Relaxed structures from a DFT study of these cases:
- Cu on In's site with added H near the interface of amorphous HfO2 on amorphous In2O3
- Cu on In's site near the interface of amorphous HfO2 on amorphous In2O3

They can include metastable forms and reference structures, such as a clean host or a free molecule. Learned potentials proposed many of the starting structures, and made any amorphous part.

A periodic cell (CuHHf40In51O158, charge +5), relaxed in r2SCAN:
251
Lattice="11 0 0 0 11 0 0 0 26.2338" pbc="T T T"
Hf 5.325 5.498 0.076
Hf 7.725 8.24 0.227
O 10.851 4.523 0.322
O 9.488 7.248 0.296
O 5.781 9.538 0.301
In 9.747 0.248 0.611
O 1.016 0.88 0.565
In 1.608 5.667 0.641
O 3.696 6.499 0.56
O 7.652 0.949 0.714
O 2.637 3.687 0.965
In 4.199 8.391 1.238
O 2.616 9.702 1.159
In 5.702 0.425 1.396
In 0.645 2.891 1.373
O 3.754 1.311 1.603
O 8.668 9.547 1.658
O 9.826 1.957 1.945
In 7.907 2.874 1.882
O 5.52 4.787 1.923
O 6.704 7.578 1.922
In 10.617 8.454 1.907
O 1.221 7.167 2.173
In 2.082 0.212 2.472
O 6.067 2.196 2.616
In 4.157 3.216 2.573
O 0.819 4.634 2.788
O 8.222 4.638 3.1
O 0.187 10.224 3.186
O 1.242 1.937 3.337
In 6.5 6.018 3.288
O 4.174 7.71 3.28
In 7.425 9.111 3.308
O 5.699 10.352 3.386
In 10.135 5.498 3.577
O 9.627 7.52 3.6
In 2.406 6.551 3.71
In 10.231 1.348 3.961
O 3.383 4.633 4.048
O 8.191 1.76 4.166
In 6.198 1.131 4.538
O 4.231 2.15 4.577
In 1.504 3.639 4.552
O 2.693 10.647 4.582
O 6.802 7.585 4.735
In 4.25 9.183 4.793
O 10.286 3.487 4.903
In 8.117 3.713 5.12
In 0.799 9.648 5.123
O 8.31 9.835 5.07
O 6.274 5.04 5.166
O 2.255 8.095 5.251
O 1.071 5.671 5.368
In 8.835 7.769 5.585
In 4.665 3.855 5.732
O 9.033 5.678 5.71
O 10.709 0.492 5.828
In 3.197 1.034 6.126
O 6.644 2.633 6.167
O 5.23 0.03 6.251
O 1.782 2.68 6.413
In 5.901 6.673 6.53
O 10.457 8.827 6.643
O 4.6 8.313 6.746
In 10.641 4.77 6.753
In 9.044 10.568 6.818
In 2.41 6.73 6.857
O 4.09 5.485 6.962
O 4.189 2.549 7.435
O 7.357 8.146 7.474
In 0.366 1.603 7.597
O 9.811 3.034 7.723
O 1.954 10.995 7.653
In 6.031 1.596 7.825
H 7.498 5.026 7.813
In 5.718 9.643 7.924
O 1.367 5.091 8.024
O 6.829 5.529 8.304
O 7.488 10.978 8.261
In 2.862 3.761 8.464
O 9.642 5.713 8.488
O 1.774 7.718 8.532
O 10.194 0.011 8.599
In 0.599 9.394 8.556
In 8.372 7.251 9.014
O 4.796 0.26 9.094
O 1.542 2.249 9.366
In 2.749 0.488 9.641
O 6.62 2.479 9.615
In 9.308 3.856 9.565
In 0.561 6.313 9.557
O 10.164 8.149 9.679
O 4.08 4.355 10.002
In 6.1 4.443 10.027
In 8.677 0.285 10.093
O 5.877 9.057 10.18
O 1.581 9.962 10.424
O 9.637 2.038 10.694
O 10.87 4.679 10.659
In 5.446 1.276 10.97
O 3.979 7.24 11.022
O 7.657 7.348 10.966
Cu 5.796 7.401 10.963
In 0.621 2.757 11.247
O 7.959 4.313 11.15
O 5.258 9.831 11.299
O 3.507 1.316 11.439
O 1.068 7.005 11.522
In 2.483 8.558 11.622
O 5.849 5.779 11.697
O 7.267 0.865 11.78
In 10.178 8.24 11.755
O 9.195 10.118 11.807
In 3.756 5.286 11.947
O 2.059 4.125 12.026
In 8.443 2.641 12.456
O 5.801 9.286 12.471
In 7.833 5.894 12.614
O 0.969 1.439 12.883
In 0.388 5.363 12.855
O 4.698 3.569 12.975
O 10.277 3.6 13.027
O 9.647 6.762 13.113
In 2.969 2.419 13.245
O 0.36 9.003 13.337
In 7.494 10.285 13.28
In 10.532 10.866 13.393
O 3.236 9.04 13.45
O 9.24 1.368 13.986
O 7.148 3.006 14.057
O 3.915 6.011 14.061
O 6.955 5.573 14.417
O 1.561 3.775 14.454
O 3.7 0.951 14.566
O 8.915 9.317 14.606
Hf 0.077 2.52 14.712
Hf 5.512 4.092 14.75
O 0.814 6.324 14.714
In 2.282 10.39 14.742
Hf 4.306 7.962 14.775
O 6.223 8.077 14.929
O 6.938 0.206 15.084
Hf 10.57 7.94 15.148
O 0.54 0.439 15.253
Hf 2.461 5.366 15.533
Hf 7.961 2.074 15.693
O 9.573 3.495 15.67
O 1.304 8.786 15.737
O 3.66 3.728 15.848
O 9.204 6.424 16.114
O 3.909 9.651 16.092
Hf 4.932 0.567 16.207
O 5.931 2.517 16.235
Hf 7.162 6.742 16.191
O 3.395 7.072 16.363
O 5.739 5.301 16.55
Hf 8.178 9.985 16.504
O 9.22 0.727 16.62
O 0.85 2.426 16.684
O 9.962 8.974 16.927
Hf 9.348 4.694 17.287
O 1.844 4.966 17.381
O 7.228 8.378 17.366
Hf 2.367 8.476 17.442
Hf 0.148 0.726 17.474
O 8.008 3.164 17.535
O 6.372 10.852 17.457
O 3.585 1.046 17.574
Hf 2.595 3.018 17.652
Hf 6.241 3.997 17.974
O 0.81 7.365 18.098
O 1.38 10.22 18.06
O 7.639 5.625 18.161
O 4.431 3.345 18.515
O 10.623 4.43 18.738
O 8.554 10.105 18.779
O 10.061 1.502 19.03
O 1.505 1.589 18.97
Hf 10.225 8.573 18.968
Hf 6.548 9.636 19.054
O 3.248 8.968 19.245
Hf 1.274 5.739 19.347
Hf 2.929 0.08 19.434
O 5.835 7.835 19.509
O 2.142 3.804 19.61
O 3.213 6.178 19.616
O 9.029 7.25 19.792
O 4.986 10.743 19.833
O 6.133 4.477 20.031
Hf 0.215 2.886 20.113
Hf 7.145 6.393 20.198
Hf 8.925 0.512 20.403
O 10.543 9.949 20.375
Hf 4.101 3.636 20.481
O 7.208 1.76 20.565
O 0.469 7.473 20.577
Hf 4.051 7.574 20.618
O 3.658 1.659 20.783
O 7.186 10.203 20.993
O 0.312 4.91 21.129
O 1.98 10.663 21.239
O 9.566 2.447 21.306
O 8.449 5.123 21.253
Hf 5.627 0.75 21.491
O 5.5 6.555 21.619
Hf 7.478 3.454 21.779
Hf 9.879 6.537 21.824
Hf 0.877 9.065 21.819
O 3.194 4.681 21.933
O 1.071 2.417 21.958
O 7.814 7.566 21.956
O 5.385 2.85 22.089
O 2.77 7.947 22.136
O 9.259 0.112 22.365
O 10.004 8.512 22.658
O 4.259 10.879 22.699
Hf 2.478 1.041 22.797
Hf 8.017 9.531 22.858
Hf 1.303 4.427 22.973
Hf 10.222 1.733 23.249
O 6.516 4.716 23.248
O 0.514 6.409 23.218
Hf 6.624 6.725 23.443
O 6.755 0.283 23.471
O 8.221 2.745 23.467
Hf 4.452 4.35 23.523
O 6.165 8.765 23.665
O 0.804 0.522 23.787
O 2.981 2.796 23.77
O 10.737 3.618 23.927
O 9.017 6.295 23.888
O 1.171 8.966 23.883
Hf 2.639 7.268 24.125
O 4.668 6.321 24.184
O 2.495 5.208 24.426
Hf 5.024 10.289 24.504
Hf 10.43 7.857 24.709
O 3.125 0.404 24.83
O 8.576 9.058 24.788
O 9.33 1.113 25.003
Hf 7.387 1.744 25.026
O 3.529 8.877 25.044
In 9.328 4.647 25.169
O 4.908 3.788 25.437
O 5.448 1.103 25.542
Hf 1.722 10.137 25.546
O 6.832 6.62 25.59
O 1.207 7.282 25.625
In 3.466 2.219 25.841
O 7.786 3.57 26.089
O 10.853 9.524 26.225

A periodic cell (CuHHf40In51O158, charge +5), relaxed in r2SCAN:
251
Lattice="11 0 0 0 11 0 0 0 26.2338" pbc="T T T"
Hf 5.311 5.493 0.126
Hf 7.711 8.248 0.238
O 10.879 4.521 0.315
O 9.485 7.256 0.333
O 5.804 9.528 0.265
O 1.082 0.837 0.549
In 9.754 0.25 0.573
In 1.622 5.66 0.649
O 7.667 0.941 0.683
O 3.699 6.514 0.654
O 2.656 3.679 0.979
O 2.653 9.593 1.211
In 5.728 0.404 1.381
In 0.678 2.863 1.36
In 4.339 8.377 1.369
O 3.764 1.269 1.576
O 8.641 9.561 1.644
O 9.877 1.928 1.883
In 7.937 2.865 1.907
O 6.627 7.592 1.941
In 10.596 8.512 1.906
O 5.543 4.769 1.962
O 0.992 7.024 2.337
In 2.12 0.173 2.469
O 6.081 2.143 2.593
In 4.189 3.148 2.577
O 0.751 4.536 2.807
O 8.263 4.705 3.068
O 0.192 10.21 3.175
O 1.282 1.892 3.338
In 6.501 6.019 3.333
O 5.674 10.254 3.298
In 10.157 5.656 3.429
O 4.195 7.625 3.381
In 7.487 9.079 3.357
O 9.468 7.68 3.623
In 2.419 6.518 3.758
In 10.254 1.345 3.94
O 8.239 1.9 3.971
O 3.403 4.559 4.042
In 6.367 0.966 4.517
In 1.492 3.611 4.545
O 4.314 2.042 4.557
O 2.7 10.59 4.552
O 6.824 7.577 4.818
In 4.295 9.144 4.863
O 10.352 3.34 5.025
O 7.923 10.295 5.044
In 8.194 3.709 5.1
In 0.81 9.632 5.115
O 6.33 5.004 5.222
O 2.27 8.093 5.297
O 1.159 5.646 5.378
O 9.178 5.636 5.551
In 4.736 3.756 5.667
In 8.803 7.659 5.673
O 10.675 0.426 5.799
In 3.229 0.97 6.076
O 6.736 2.489 6.096
O 5.162 10.852 6.217
O 1.829 2.652 6.42
O 10.372 8.81 6.551
In 10.673 4.748 6.734
In 5.933 6.531 6.689
O 4.606 8.148 6.836
In 8.968 10.497 6.791
In 2.477 6.732 6.892
O 4.047 5.303 7.006
O 4.244 2.46 7.39
O 7.509 8.262 7.439
In 0.327 1.572 7.527
O 1.928 10.97 7.614
O 9.82 3.027 7.733
In 6.085 1.572 7.805
In 5.727 9.587 7.912
O 1.36 5.117 8.031
In 2.813 3.71 8.214
O 7.466 10.976 8.3
O 9.656 5.74 8.421
O 6.695 5.82 8.527
O 1.742 7.733 8.528
In 0.572 9.397 8.567
O 10.17 10.981 8.551
In 8.296 7.184 9.04
O 4.796 0.218 9.069
O 1.527 2.259 9.301
In 9.249 3.895 9.512
In 0.514 6.326 9.541
In 2.748 0.518 9.574
O 6.585 2.511 9.592
O 10.117 8.148 9.678
O 3.995 4.103 10.016
In 6.102 4.489 9.958
In 8.711 0.282 10.077
O 5.866 9.057 10.206
O 1.604 10.008 10.417
H 3.803 3.264 10.514
O 10.809 4.705 10.649
O 9.629 2.059 10.665
In 5.5 1.179 10.902
O 3.946 7.236 10.992
Cu 5.778 7.396 10.96
O 7.646 7.386 11.047
O 7.94 4.32 11.146
O 3.568 1.622 11.249
In 0.613 2.803 11.181
O 5.241 9.829 11.329
O 1.041 7.017 11.511
In 2.444 8.567 11.622
O 5.798 5.752 11.655
O 7.291 0.859 11.77
In 10.121 8.224 11.755
O 9.216 10.135 11.801
O 2.058 4.18 11.984
In 3.727 5.378 12.051
In 8.448 2.654 12.433
O 5.796 9.309 12.504
In 7.805 5.887 12.614
O 1.005 1.475 12.818
In 0.369 5.38 12.849
O 4.656 3.647 13.017
O 10.284 3.607 13.016
O 9.629 6.751 13.128
In 2.964 2.451 13.235
O 0.341 9.007 13.318
In 7.523 10.296 13.281
In 10.581 10.901 13.328
O 3.228 9.07 13.436
O 9.258 1.373 13.96
O 7.152 3.018 14.047
O 3.876 6.086 14.081
O 1.576 3.799 14.431
O 6.923 5.594 14.415
O 3.723 0.966 14.521
O 8.9 9.302 14.613
Hf 0.084 2.544 14.694
O 0.801 6.333 14.719
In 2.288 10.413 14.749
Hf 5.521 4.093 14.778
Hf 4.297 8.013 14.796
O 6.213 8.094 14.951
O 6.953 0.225 15.078
Hf 10.562 7.958 15.143
O 0.552 0.471 15.211
Hf 2.449 5.395 15.551
Hf 7.975 2.083 15.68
O 9.585 3.506 15.665
O 1.304 8.801 15.729
O 3.656 3.76 15.862
O 9.197 6.429 16.117
O 3.903 9.686 16.09
Hf 4.941 0.591 16.2
O 5.941 2.525 16.235
Hf 7.159 6.753 16.201
O 3.397 7.098 16.383
Hf 8.182 9.993 16.503
O 9.232 0.736 16.607
O 5.749 5.301 16.567
O 0.865 2.445 16.668
O 9.964 8.981 16.93
Hf 9.353 4.704 17.292
O 1.834 4.992 17.394
O 7.236 8.385 17.374
O 6.366 10.854 17.444
Hf 0.155 0.756 17.468
O 8.016 3.17 17.527
Hf 2.35 8.492 17.453
O 3.592 1.077 17.558
Hf 2.602 3.045 17.662
Hf 6.257 4.005 17.998
O 1.391 10.253 18.042
O 0.803 7.386 18.119
O 7.649 5.629 18.177
O 4.436 3.366 18.527
O 10.623 4.446 18.749
O 8.552 10.122 18.773
O 10.069 1.512 19.025
O 1.513 1.614 18.964
Hf 10.212 8.586 18.98
Hf 6.545 9.643 19.052
O 3.253 8.986 19.238
Hf 2.937 0.098 19.429
Hf 1.271 5.759 19.373
O 5.837 7.844 19.513
O 2.146 3.827 19.621
O 3.208 6.199 19.636
O 9.019 7.269 19.808
O 4.99 10.758 19.824
O 6.135 4.489 20.05
Hf 0.22 2.9 20.118
Hf 7.143 6.407 20.224
Hf 8.923 0.522 20.397
O 10.541 9.963 20.379
Hf 4.102 3.648 20.498
O 7.207 1.771 20.559
O 0.461 7.488 20.602
Hf 4.051 7.598 20.629
O 3.661 1.671 20.779
O 7.186 10.201 20.988
O 0.315 4.924 21.148
O 1.988 10.667 21.22
O 9.57 2.45 21.3
O 8.456 5.128 21.262
Hf 5.631 0.754 21.495
O 5.496 6.581 21.633
Hf 7.477 3.462 21.785
Hf 9.879 6.544 21.848
Hf 0.872 9.089 21.841
O 1.085 2.435 21.951
O 3.2 4.688 21.959
O 7.819 7.558 21.979
O 5.385 2.848 22.102
O 2.761 7.959 22.142
O 9.245 0.115 22.354
O 10.003 8.518 22.68
O 4.258 10.878 22.687
Hf 2.477 1.037 22.793
Hf 8.013 9.534 22.861
Hf 1.308 4.424 22.992
Hf 10.226 1.728 23.234
O 6.506 4.724 23.246
O 0.514 6.407 23.255
O 6.755 0.281 23.459
O 8.221 2.757 23.466
Hf 6.615 6.728 23.471
Hf 4.454 4.345 23.553
O 0.791 0.493 23.716
O 6.161 8.765 23.652
O 2.977 2.789 23.786
O 10.743 3.604 23.933
O 9.02 6.292 23.913
O 1.169 8.95 23.904
Hf 2.636 7.265 24.129
O 4.657 6.318 24.206
O 2.488 5.206 24.463
Hf 5.019 10.28 24.496
Hf 10.43 7.852 24.732
O 3.109 0.376 24.823
O 8.566 9.04 24.798
O 9.331 1.106 24.972
Hf 7.384 1.748 25.026
O 3.542 8.866 25.021
In 9.338 4.629 25.178
O 5.443 1.098 25.524
O 4.908 3.789 25.465
O 6.815 6.614 25.617
Hf 1.774 10.07 25.595
O 1.23 7.313 25.68
In 3.463 2.192 25.844
O 7.803 3.558 26.101
O 10.858 9.525 26.223

A periodic cell (CuHHf40In51O158, charge +5), relaxed in r2SCAN:
251
Lattice="11 0 0 0 11 0 0 0 26.2338" pbc="T T T"
O 10.877 9.471 0.008
Hf 5.367 5.447 0.151
Hf 7.733 8.207 0.241
O 5.833 9.492 0.245
O 10.941 4.482 0.275
O 9.512 7.19 0.31
In 9.756 0.184 0.611
O 1.091 0.788 0.56
In 1.725 5.621 0.566
O 3.775 6.5 0.638
O 7.669 0.898 0.713
O 2.653 3.646 0.991
O 2.719 9.569 1.212
In 5.723 0.362 1.392
In 0.68 2.807 1.351
In 4.402 8.345 1.421
O 3.757 1.247 1.591
O 8.676 9.478 1.653
O 9.866 1.893 1.887
In 7.92 2.851 1.947
O 6.63 7.559 1.921
In 10.649 8.391 1.912
O 5.542 4.724 1.986
O 1.153 6.946 2.236
In 2.124 0.134 2.488
O 6.065 2.091 2.61
In 4.179 3.119 2.609
O 0.671 4.482 2.787
O 8.199 4.694 3.102
O 0.241 10.128 3.125
O 1.263 1.885 3.316
O 5.657 10.208 3.257
In 6.449 6.032 3.358
O 4.275 7.568 3.42
In 7.491 9.081 3.365
In 10.107 5.519 3.592
O 9.594 7.578 3.633
In 2.455 6.511 3.77
In 10.217 1.369 3.962
O 8.213 1.958 3.983
O 3.356 4.558 4.029
In 6.347 0.946 4.552
O 4.25 2.065 4.562
In 1.494 3.582 4.567
O 2.694 10.598 4.567
O 6.91 7.576 4.809
O 10.322 3.407 4.935
In 4.299 9.153 4.875
O 8 10.399 4.919
In 0.834 9.636 5.098
In 8.1 3.723 5.161
O 6.251 5.028 5.23
O 1.079 5.639 5.346
O 2.306 8.064 5.278
O 9.11 5.599 5.633
In 4.671 3.753 5.709
In 8.894 7.652 5.666
O 10.701 0.454 5.778
In 3.258 0.973 6.139
O 6.63 2.503 6.057
O 5.155 10.843 6.115
O 1.853 2.645 6.408
O 10.478 8.821 6.502
In 5.865 6.551 6.659
In 10.672 4.755 6.786
O 4.69 8.234 6.807
In 8.977 10.497 6.756
In 2.408 6.716 6.897
O 4.019 5.355 6.983
O 7.807 8.595 7.297
O 4.234 2.52 7.471
In 0.378 1.586 7.55
O 1.956 0.002 7.664
O 9.916 3.047 7.728
In 5.866 9.675 7.847
In 6.133 1.82 7.966
O 1.366 5.108 8.069
O 7.505 0.25 8.175
O 9.578 5.809 8.415
O 10.172 0.007 8.525
In 2.917 3.807 8.456
O 1.678 7.73 8.506
O 6.589 6.305 8.588
In 0.581 9.437 8.577
O 4.804 0.269 8.982
O 7.081 3.277 9.023
In 8.319 7.432 8.964
O 1.598 2.293 9.375
In 9.054 3.915 9.447
In 0.425 6.349 9.531
In 2.76 0.535 9.637
O 10.126 8.241 9.671
O 6.554 9.33 9.877
In 8.669 0.302 10.016
In 6.08 4.808 9.97
O 4.074 4.437 10.065
O 4.356 8.175 10.379
O 1.486 10.078 10.454
O 10.664 4.716 10.624
O 9.564 2.102 10.653
Cu 6.085 7.84 10.84
O 3.394 7.378 10.925
In 5.472 0.021 10.964
In 0.517 2.852 11.14
O 7.875 7.461 11.122
O 7.796 4.428 11.311
O 3.705 0.992 11.465
O 0.804 7.014 11.536
O 7.222 0.948 11.587
O 5.705 6.237 11.66
In 9.862 8.195 11.755
O 9.198 10.197 11.796
In 1.996 8.705 11.898
O 1.972 4.201 12.012
In 3.75 5.328 11.99
In 8.342 2.69 12.393
O 5.828 9.666 12.562
In 7.641 5.992 12.698
O 1.019 1.5 12.754
In 0.212 5.403 12.809
In 3.078 2.267 13.046
O 10.258 3.572 13.044
O 4.598 3.684 13.089
H 4.981 9.671 13.058
In 10.647 10.949 13.171
O 9.522 6.788 13.279
O 0.297 9.005 13.256
In 7.62 10.527 13.303
O 3.313 9.156 13.443
O 9.185 1.298 13.888
O 3.65 6.14 14.009
O 7.109 2.932 14.098
O 1.693 3.662 14.388
O 6.844 5.512 14.495
O 3.736 0.955 14.598
O 8.836 9.251 14.629
Hf 0.106 2.506 14.652
O 0.688 6.22 14.742
Hf 5.5 3.992 14.837
Hf 4.185 7.931 14.868
In 2.287 10.425 14.853
O 0.507 0.441 15.141
Hf 10.466 7.9 15.138
O 6.076 7.959 15.051
O 6.934 0.211 15.154
Hf 2.365 5.342 15.525
Hf 7.977 2.044 15.711
O 9.611 3.439 15.681
O 1.296 8.712 15.666
O 3.617 3.734 15.921
O 9.142 6.384 16.151
O 3.846 9.633 16.169
Hf 4.936 0.55 16.257
O 5.928 2.464 16.315
Hf 7.091 6.68 16.272
O 3.327 6.999 16.439
Hf 8.164 9.939 16.51
O 9.227 0.682 16.611
O 0.887 2.385 16.638
O 5.692 5.21 16.64
O 9.947 8.924 16.927
Hf 9.351 4.659 17.294
O 1.753 4.935 17.392
O 7.239 8.337 17.402
Hf 0.125 0.743 17.475
O 8.025 3.129 17.538
Hf 2.291 8.451 17.455
O 6.348 10.791 17.492
O 3.582 1.044 17.611
Hf 2.575 3.018 17.696
O 1.365 10.233 17.997
Hf 6.252 3.931 18.051
O 0.756 7.341 18.125
O 7.625 5.567 18.209
O 4.41 3.334 18.559
O 10.59 4.4 18.781
O 8.549 10.08 18.79
O 10.045 1.485 19.039
O 1.482 1.583 18.98
Hf 10.175 8.543 18.984
Hf 6.544 9.587 19.08
O 3.187 8.944 19.247
Hf 2.919 0.059 19.439
Hf 1.24 5.719 19.38
O 5.813 7.785 19.498
O 2.123 3.794 19.649
O 3.179 6.153 19.637
O 8.993 7.226 19.817
O 4.965 10.677 19.863
Hf 0.199 2.866 20.149
O 6.116 4.435 20.092
Hf 7.124 6.357 20.242
Hf 8.915 0.483 20.415
O 10.539 9.925 20.375
Hf 4.081 3.61 20.527
O 7.194 1.734 20.57
O 0.44 7.439 20.604
Hf 4.032 7.556 20.61
O 3.656 1.63 20.784
O 7.186 10.167 21.007
O 0.298 4.882 21.175
O 1.969 10.648 21.24
O 9.555 2.411 21.328
O 8.443 5.083 21.275
Hf 5.619 0.71 21.509
O 5.481 6.552 21.634
Hf 7.467 3.417 21.809
Hf 0.866 9.049 21.83
Hf 9.869 6.5 21.857
O 1.073 2.407 21.982
O 3.189 4.663 21.992
O 7.809 7.522 21.984
O 5.369 2.804 22.13
O 2.753 7.929 22.124
O 9.255 0.076 22.37
O 10.001 8.479 22.676
O 4.252 10.851 22.709
Hf 2.467 1.001 22.822
Hf 8.017 9.497 22.877
Hf 1.303 4.391 23.02
Hf 10.217 1.691 23.268
O 6.502 4.688 23.257
O 0.523 6.377 23.266
O 6.761 0.248 23.479
O 8.217 2.724 23.499
Hf 6.602 6.698 23.47
Hf 4.456 4.305 23.576
O 6.17 8.732 23.66
O 0.788 0.481 23.758
O 2.964 2.762 23.81
O 9.03 6.258 23.906
O 1.173 8.938 23.887
O 10.736 3.576 23.974
Hf 2.655 7.246 24.105
O 4.654 6.286 24.192
O 2.478 5.181 24.508
Hf 5.029 10.247 24.514
Hf 10.45 7.826 24.725
O 3.112 0.341 24.845
O 8.588 9.012 24.806
O 9.334 1.063 25.007
O 3.551 8.837 24.99
Hf 7.391 1.707 25.059
In 9.316 4.624 25.201
O 5.446 1.071 25.543
O 4.908 3.757 25.484
O 6.848 6.571 25.603
Hf 1.793 10.012 25.614
O 1.266 7.317 25.665
In 3.47 2.156 25.862
O 7.799 3.537 26.133

A periodic cell (CuHHf40In51O158, charge +4, net moment 1 μB), relaxed in HSE06:
251
Lattice="11 0 0 0 11 0 0 0 26.2338" pbc="T T T"
O 10.87 9.478 0.022
Hf 5.284 5.481 0.133
O 10.924 4.471 0.297
Hf 7.734 8.205 0.298
O 5.775 9.493 0.294
O 9.497 7.215 0.352
In 9.764 0.202 0.632
O 1.061 0.838 0.552
O 3.699 6.528 0.625
O 7.671 0.879 0.729
In 1.612 5.654 0.758
O 2.668 3.672 0.988
O 2.682 9.671 1.167
In 5.708 0.394 1.407
In 0.683 2.85 1.373
In 4.276 8.379 1.382
O 3.76 1.29 1.594
O 8.683 9.496 1.702
O 9.876 1.905 1.906
In 7.94 2.83 1.949
In 10.649 8.431 1.949
O 5.528 4.79 1.976
O 6.676 7.591 1.979
O 1.262 7.157 2.256
In 2.108 0.187 2.474
O 6.076 2.138 2.601
In 4.197 3.165 2.601
O 0.806 4.611 2.783
O 8.236 4.678 3.099
O 0.242 10.175 3.155
O 1.259 1.921 3.316
In 6.543 6.024 3.331
O 5.673 10.296 3.298
O 4.226 7.702 3.391
In 7.448 9.128 3.384
In 10.151 5.467 3.607
O 9.685 7.518 3.651
In 2.462 6.563 3.792
In 10.241 1.403 3.978
O 8.239 1.964 4.007
O 3.386 4.619 4.042
In 6.365 1.001 4.548
In 1.532 3.617 4.544
O 4.257 2.134 4.561
O 2.701 10.639 4.573
O 6.968 7.572 4.798
O 10.346 3.465 4.912
In 4.292 9.216 4.878
O 7.991 10.399 4.955
In 0.863 9.658 5.094
In 8.119 3.738 5.15
O 6.267 5.06 5.21
O 2.33 8.088 5.331
O 1.109 5.648 5.4
In 8.944 7.658 5.631
In 4.68 3.813 5.703
O 9.117 5.602 5.668
O 10.71 0.471 5.788
In 3.275 1.024 6.12
O 6.641 2.551 6.05
O 5.166 10.928 6.131
O 1.855 2.643 6.385
O 10.517 8.833 6.488
In 5.887 6.595 6.617
In 10.689 4.734 6.784
O 4.794 8.316 6.775
In 9.014 10.496 6.75
In 2.377 6.689 6.898
O 4.046 5.42 6.969
O 7.876 8.609 7.294
In 0.41 1.573 7.546
O 4.253 2.575 7.469
O 1.98 0.005 7.669
O 9.969 3.038 7.751
In 5.938 9.731 7.817
In 6.151 1.846 7.935
O 1.381 5.081 8.098
O 7.535 0.279 8.174
O 9.608 5.782 8.428
In 2.93 3.802 8.485
O 1.685 7.698 8.523
O 10.195 10.978 8.531
O 6.599 6.355 8.559
In 0.607 9.416 8.571
In 8.374 7.41 8.914
O 4.843 0.301 8.988
O 7.104 3.304 8.986
O 1.623 2.277 9.37
In 9.076 3.896 9.448
In 2.784 0.529 9.624
In 0.438 6.317 9.554
O 10.16 8.206 9.69
In 6.114 4.84 9.915
O 6.561 9.341 9.873
In 8.697 0.303 10.013
O 4.118 4.502 10.033
O 1.536 10.051 10.428
O 4.36 8.286 10.469
O 10.657 4.707 10.646
O 9.571 2.097 10.651
Cu 6.127 7.846 10.795
O 3.462 7.477 10.876
In 5.489 0.089 10.965
In 0.526 2.846 11.123
O 7.87 7.435 11.064
O 7.767 4.411 11.301
O 3.706 1.014 11.449
O 7.247 0.95 11.579
O 5.708 6.266 11.616
O 0.861 6.979 11.553
In 9.843 8.172 11.752
O 9.191 10.178 11.791
O 2.02 4.124 11.94
In 1.921 8.723 11.926
In 3.779 5.238 11.993
In 8.342 2.694 12.397
O 5.816 9.708 12.54
O 0.991 1.489 12.741
In 7.633 5.965 12.68
In 0.259 5.35 12.823
In 3.034 2.275 13.038
O 10.222 3.561 13.04
H 4.981 9.705 13.042
O 4.597 3.641 13.104
O 9.509 6.756 13.231
O 0.244 9.001 13.245
In 10.623 10.95 13.184
In 7.619 10.53 13.307
O 3.271 9.152 13.42
O 9.149 1.266 13.878
O 3.6 6.142 13.947
O 7.112 2.92 14.105
O 1.579 3.718 14.403
O 6.809 5.505 14.464
O 3.706 0.957 14.592
O 8.805 9.227 14.629
Hf 0.094 2.511 14.651
O 0.672 6.246 14.724
Hf 4.146 7.913 14.842
Hf 5.49 3.965 14.857
In 2.279 10.425 14.869
O 6.033 7.931 15.035
O 0.503 0.431 15.121
Hf 10.449 7.884 15.135
O 6.922 0.191 15.154
Hf 2.345 5.305 15.507
Hf 7.97 2.025 15.713
O 9.593 3.414 15.692
O 1.277 8.714 15.662
O 3.625 3.744 15.917
O 9.118 6.361 16.133
O 3.834 9.62 16.14
Hf 4.927 0.53 16.251
O 5.926 2.44 16.314
Hf 7.072 6.67 16.251
O 3.302 6.991 16.405
Hf 8.153 9.921 16.517
O 9.222 0.66 16.606
O 0.886 2.349 16.642
O 5.711 5.191 16.63
O 9.923 8.891 16.93
Hf 9.33 4.644 17.297
O 1.736 4.914 17.372
O 7.207 8.322 17.387
Hf 0.121 0.726 17.482
O 8.009 3.113 17.539
Hf 2.271 8.428 17.453
O 6.332 10.767 17.489
O 3.577 1.016 17.602
Hf 2.583 3.006 17.663
O 1.363 10.215 17.988
Hf 6.249 3.922 18.056
O 0.736 7.328 18.128
O 7.619 5.551 18.211
O 4.418 3.294 18.553
O 10.58 4.375 18.766
O 8.533 10.058 18.788
O 10.045 1.456 19.04
O 1.484 1.556 18.98
Hf 10.152 8.516 18.997
Hf 6.53 9.566 19.082
O 3.185 8.934 19.232
Hf 2.91 0.034 19.445
Hf 1.231 5.692 19.366
O 5.799 7.77 19.514
O 2.129 3.775 19.614
O 3.146 6.185 19.613
O 8.947 7.228 19.832
O 4.964 10.651 19.876
Hf 0.204 2.84 20.139
O 6.102 4.421 20.093
Hf 7.101 6.345 20.277
Hf 8.915 0.458 20.426
O 10.528 9.899 20.377
Hf 4.086 3.549 20.518
O 7.194 1.708 20.585
O 0.4 7.419 20.603
Hf 4.01 7.548 20.625
O 3.646 1.585 20.799
O 7.188 10.143 21.01
O 0.301 4.852 21.145
O 1.961 10.607 21.248
O 9.568 2.365 21.323
O 8.436 5.059 21.275
Hf 5.63 0.673 21.528
O 5.459 6.56 21.654
Hf 7.451 3.399 21.819
Hf 0.848 9.015 21.849
O 3.195 4.623 21.934
Hf 9.852 6.479 21.877
O 1.079 2.374 21.965
O 7.798 7.486 22.02
O 5.37 2.773 22.119
O 2.719 7.902 22.14
O 9.253 0.045 22.377
O 9.982 8.451 22.692
O 4.25 10.828 22.718
Hf 2.483 0.993 22.812
Hf 8.004 9.477 22.899
Hf 1.299 4.371 22.986
O 6.483 4.686 23.232
O 0.498 6.348 23.236
Hf 10.216 1.665 23.269
O 6.748 0.221 23.478
O 8.208 2.68 23.486
Hf 6.594 6.688 23.517
Hf 4.425 4.317 23.558
O 6.153 8.723 23.674
O 0.806 0.459 23.769
O 2.967 2.755 23.791
O 10.729 3.552 23.926
O 9.023 6.225 23.948
O 1.137 8.902 23.917
Hf 2.609 7.231 24.149
O 4.659 6.285 24.232
O 2.518 5.168 24.391
Hf 5.014 10.238 24.538
O 3.128 0.38 24.841
Hf 10.422 7.802 24.757
O 8.559 8.981 24.821
O 9.337 1.033 25.008
O 3.502 8.858 25
Hf 7.402 1.692 25.076
In 9.368 4.578 25.209
O 4.909 3.766 25.465
O 5.46 1.062 25.551
Hf 1.746 10.098 25.579
O 6.812 6.581 25.652
O 1.201 7.197 25.655
In 3.477 2.186 25.866
O 7.852 3.488 26.128
